Calculations on PbMgSSe (R3m) with SevenNet-l3i5 (machine-learned potential) (remark: without LO-TO splitting) yield a highest zone-center phonon frequency of 218 cm⁻¹.